First-principles data

1. free-standing (111) slab of polar orthorhombic (Pca21) Hf0.5Zr0.5O2 with 5 cation layers, polar axis ∥ c, Hf–Zr alternating planes, 1(+O²⁻ on +P face, −O²⁻ on −P face) per 45 Å²: one-shot HSE06 on r2SCAN+rVV10 orbitals and geometries (remark: not checked against measurements) ionisation energy minus that of the adsorbate-free film (taken from the bulk valence band edge, mean of both sides) -1.14 eV